Task: estimate the DFT-HSE06 result for Pd3PtCu4 [P4/mmm] (P4/mmm order with 33% unlike pairs) (remark: doubtful: it includes the strain energy of another functional's geometry).
Answer: energy difference ΔE with respect to the Im-3m ordered configuration 3.443 meV/atom